Computed values

1. ligand-exchange pathway from Ga(CH3)3 + AlCl3 to Ga(CH3)2Cl + Al(CH3)Cl2 in the gas phase: r²SCAN-D4//ωB97X-D3(BJ) (remark: not checked against measurements) reaction enthalpy at 298 K -14.2 kJ/mol
2. khatyrkite (CuAl2), Ni substituting for Cu: RPBE (remark: not checked against measurements) relaxation volume -3.1 Å³, slope of the formation energy with tensile biaxial strain in the (001) plane 21 meV/%, slope of the formation energy with tensile strain under uniaxial stress along [100] 7 meV/%
3. YCuP2 (P4/nmm), r2SCAN structure: r²SCAN ballistic conductance per area (across the (001) plane) 0.0890 ×10¹⁵ S/m², ballistic conductance per area (across the (100) plane) 0.522 ×10¹⁵ S/m², ballistic conductance per area (across the (110) plane) 0.450 ×10¹⁵ S/m², ballistic conductance per area (across the (101) plane) 0.488 ×10¹⁵ S/m², ballistic conductance per area (across the (111) plane) 0.435 ×10¹⁵ S/m²
4. zinc blende BP, Ta substituting for B, charge state +2, Ta relaxed off-center: HSE (remark: from a small supercell, whose images affect the defect strongly) on-site force constant of Ta (softest direction) 11.1 eV/Å², on-site force constant of Ta (intermediate direction) 34.1 eV/Å², on-site force constant of Ta (stiffest direction) 34.1 eV/Å²
5. BaAg2 (P6/mmm): RPBE + Boltzmann transport with electron-phonon scattering (remark: the same calculation in r2SCAN missed its lab check on Hall coefficients for a constant mean free path) ordinary weak-field Hall coefficient at 295 K (negative if electron-like) (field along a) -6.60 ×10⁻¹⁰ m³/C, ordinary weak-field Hall coefficient at 295 K (negative if electron-like) (field along c) -7.74 ×10⁻¹⁰ m³/C, ordinary weak-field Hall coefficient at 295 K (negative if electron-like) (averaged over directions) -6.98 ×10⁻¹⁰ m³/C, phonon-limited Hall mobility at 295 K (from the means over directions) 47 cm²/(V s)
6. amorphous In-Ga-Zn-O (In:Ga:Zn = 4:1:1), In atom (neighbours O at 2.10, 2.12, 2.14, 2.22, 2.26 and 2.28 Å; nearest metal Ga at 2.93 Å; 4.94 Å from the defect) at an O vacancy (charge +1; the missing O was bonded to 3 In and 1 Zn; nearest metals In at 2.0 Å, In at 2.3 Å, Zn at 2.4 Å, In at 2.4 Å and Zn at 3.2 Å): r²SCAN (remark: a learned potential made the glass; it may ionize in a larger cell; this form is never the stable one in HSE06) net s spin on the atom (in its PAW sphere) 0.003 electrons, net p spin on the atom (in its PAW sphere) 0.002 electrons, net d spin on the atom (in its PAW sphere) 0.000 electrons
7. tetragonal TiAl (P4/mmm), titanium atoms randomly occupying aluminum lattice sites, Al-site fraction 24%, overall site fraction 11.8/100: LDA on PBEsol geometries density of states at the Fermi level 1.0 states/(eV atom)
8. 4-layer stack of BN in Ab Bc Ca Ab stacking, site letters run upward through the stack, cations lowercase and anions uppercase: rev-vdW-DF2 (remark: not checked against measurements) lattice constant (fixed at the lone layer's) 2.509 Å, interlayer binding energy (per interface) 21.12 meV/Å², electrostatic potential step (vacuum above minus below) 415.7 mV, out-of-plane 2D polarization (positive upward) 3.681 pC/m
9. parallel bilayer of MoSe2 on WSe2 in AbA AbA stacking, stacking notation starts at the bottom, capitals mark anions, common in-plane lattice imposed on the layers: DFT-LDA (remark: not checked against measurements) energy relative to AbA BcB stacking 72.48 meV per unit cell, interlayer spacing between the facing atomic planes 3.808 Å, electrostatic potential step (vacuum above minus below) -17.7 mV
10. an isolated pair of neutral O and Ta atoms, lowest electronic state found, classical scattering by the repulsive part of the potential, by centre-of-mass energy: scalar-relativistic r²SCAN (remark: not checked against measurements) momentum-transfer cross section (at 100 eV) 2.70 Å², momentum-transfer cross section (at 300 eV) 1.71 Å², momentum-transfer cross section (at 1000 eV) 0.907 Å², momentum-transfer cross section (at 3000 eV) 0.442 Å²
11. Mo in place of one Co atom 0.7 Å below the Si-terminated CoSi2(111) surface: BEEF-vdW on rescaled rev-vdW-DF2 geometries (remark: the same calculation in rev-vdW-DF2 missed its lab check on pure metals; the thin clean slab is slightly more stable with its upper planes slid; reference state: a whole plane shifted sideways, so it may depend on the slab's size) segregation energy (from the like site 3.8 Å deep, negative if this site is favored) -0.68 eV
12. reaction Co(acac)3(g) + AlI3(g) + 15/2 H2(g) → CoAl(s) + 6 CO(g) + 3/2 I2(g) + 9 CH4(g), acac: acetylacetonate: rev-vdW-DF2 (remark: this method missed its lab check, putting depositions too far uphill) electronic reaction energy 2.07 eV, reaction free energy with each gas at 1 bar (200 °C) -3.25 eV, reaction free energy with each gas at 1 bar (300 °C) -4.43 eV, reaction free energy with each gas at 1 bar (400 °C) -5.56 eV
13. post-reaction complex of the ligand exchange TaF5 + SiH2Cl2 → TaClF4 + SiH2ClF in the gas phase, spin-zero state: r²SCAN-D4//ωB97X-D3(BJ) (remark: not checked against measurements) enthalpy at 298 K relative to the separated reactants -46.8 kJ/mol
14. Si, Ti interstitial defect, charge +2, spin 1, about C3v symmetry, nucleus: Si with 4 Si at 2.35 to 2.36 Å, 5.95 Å from the atom with the most spin, mean of 3 alike: HSE (remark: the isotropic part lacks core polarization) isotropic ²⁹Si hyperfine coupling a -3.24 MHz, axial ²⁹Si hyperfine coupling b (A∥ = a + 2b) -0.20 MHz
15. single Al adatom on the Ta(110) surface: RPBE (remark: the same calculation in r2SCAN+rVV10 missed its lab check on metal adatoms) adsorption energy from the free atom (negative if bound) -3.356 eV
16. F⁻ formation from gaseous HfOF by electron-induced ion-pair dissociation, leaving HfO⁺: ωB97M-V//ωB97X-D3(BJ) (remark: not checked against measurements) thermochemical threshold energy at 0 K 10.36 eV
17. Cl substituting for Ni at the Σ5 (210)[001] symmetric tilt grain boundary in NiAl with the CsCl structure, solute coverage of one atom per 0.73 nm²: r²SCAN (remark: not checked against measurements; a lower, rearranged form isn't counted; the host has moments that may be an artifact) Rice-Wang change in the work of separation per solute atom (negative if embrittling) (solute at its most stable site on either fracture surface) -4.82 eV, change in the work of separation per area (solute at its most stable site on either fracture surface) -1.05 J/m², free-surface segregation energy from a substitutional site in bulk NiAl (negative if bound) (solute at its most stable site on either fracture surface) -6.25 eV
18. Ni5Ga3 (Cmmm), with the a axis shorter than b: r²SCAN + Boltzmann transport (remark: this method missed its lab check) phonon-limited resistivity at 295 K (along a) 11.4 μΩ cm, phonon-limited resistivity at 295 K (along b) 16.4 μΩ cm, phonon-limited resistivity at 295 K (along c) 12.9 μΩ cm, phonon-limited resistivity at 295 K (averaged over directions) 13.2 μΩ cm
19. amorphous In-Ga-Zn oxide (In:Ga:Zn = 3:1:1), O atom (bonded to 3 In at 2.06 to 2.15 Å) (the lower in coupling of 2 such), defect-free, quenched sample 1: r²SCAN with semicore states (remark: such values missed their lab check; a learned potential made the glass) quadrupole coupling C_Q of ¹⁷O -3.01 MHz
20. monoclinic ZrO2, Rh substituting for Zr, total magnetization (μB): 3 for q = +2, 2 for q = +1: DD-r²SCAN (remark: the same atoms are lower as another defect; the host itself traps this carrier about as well) transition level above valence band (+2/+1) 0.84 eV, transition level below conduction band (+2/+1) 5.17 eV
21. the gas-phase reaction Ge(NMe2)4 + H2O → Ge(NMe2)3(OH) + HNMe2: PBE0-D3(BJ) (remark: not checked against measurements) reaction enthalpy at 298 K -20.8 kJ/mol, reaction entropy at 298 K and 1 bar 50 J/(mol K)
22. reaction Ta((CH3)3CN)(N(CH3)2)2(NH3)* → Ta((CH3)3CN)(N(CH3)2)2(NH2)* + H* on N-terminated ε-TaN(10-11): rev-vdW-DF2 (remark: this method missed its lab check) activation barrier from the adsorbed reactant 0.79 eV
23. the reaction CH3CH2OH* + F* → CH3CH2O* + HF* on Mo(110): harmonic transition-state theory on rev-vdW-DF2 (remark: this method missed its lab check on barriers; a lower minimum lies just before the saddle) log10 of the forward rate constant in s⁻¹ (200 °C, per site at unit coverages) 9.3, log10 of the forward rate constant in s⁻¹ (300 °C, per site at unit coverages) 10.0, log10 of the forward rate constant in s⁻¹ (400 °C, per site at unit coverages) 10.5
24. N2H4* → 2 NH2* on Cl-precovered Rh(111) (6.0 Cl/nm²), slab area 1.01 × 10⁻¹⁴ cm² per cell: optB88-vdW//rev-vdW-DF2 (remark: not checked against measurements) reaction energy (each species adsorbed separately) -0.60 eV
25. gas-phase ion-pair formation e⁻ + HNMe2 → NMe2⁺ + H⁻ + e⁻, parent molecule: dimethylamine: PBE0-D3(BJ)//ωB97X-D3(BJ) (remark: not checked against measurements; a ground state's spin is unsure; the ion is taken intact, though it has a lower isomer) thermochemical threshold energy at 0 K 11.88 eV
26. rhombohedral YOF (R-3m), C substituting for O: r²SCAN with HSE06 band edges highest stable charge 6 e, lowest stable charge -2 e
27. amorphous InGaZnO4, Zn atom (bonded to 4 O; 3.16 Å from the defect) at an O vacancy (charge 0; the missing O was bonded to 2 In, 1 Ga and 1 Zn; nearest metals Ga at 1.4 Å, In at 2.0 Å, Zn at 2.5 Å, In at 2.7 Å and Zn at 3.2 Å): r²SCAN (remark: not checked against measurements; a learned potential made the glass; with the core hole its sign may differ) initial-state Zn 1s binding-energy shift (relative to its element's mean in the defect-free film) -0.33 eV, initial-state Zn 1s binding-energy shift (relative to the same atom without the defect) -0.12 eV
28. gaseous TiS⁺, doublet, cation of: titanium monosulfide: ωB97X-D3(BJ) Ti-S distance 2.003 Å
29. 4H-SiC (P63mc), F substituting for C, C(k) site, total magnetization 0 μ_B (q = +1) and 1 μ_B (q = 0): r²SCAN (remark: such values missed their lab check) relaxation energy (charge +1, from the geometry of charge 0) 0.76 eV, Huang Rhys factor (charge +1, from the geometry of charge 0) 14, effective phonon energy (charge +1, along the +1/0 configuration coordinate) 52 meV, effective phonon energy (charge 0, along the +1/0 configuration coordinate) 36 meV, emission width at 0 K (hole capture at charge 0) 0.43 eV
30. molecular O2 at an interstitial site in a-In-Zn-O (In:Zn atomic ratio 1:3), charge -1, as a superoxide ion, with O bonded to In at 2.23 Å, and O bonded to Zn at 2.02 Å, Zn at 2.25 Å: r²SCAN (remark: a learned potential made the glass) O-O bond length 1.339 Å, highest harmonic wavenumber of the defect's atoms, with the host held 1100 cm-1, mean Bader charge of that O -0.43 e
31. Mo(cyclo[CCHCHCHCH]) adsorbed on Si-terminated hexagonal MoSi2(10-11): rev-vdW-DF2 (remark: this method missed its lab check) formation energy (against Mo(s), CH4(g) and H2(g)) 4.71 eV
32. CH3CCHC(CH3)O adsorbed on the Co/Si termination of CoSi(100): RPBE//rev-vdW-DF2 (remark: the same calculation in rev-vdW-DF2 missed its lab check) formation energy (against CH4(g), H2O(g) and H2(g)) 6.25 eV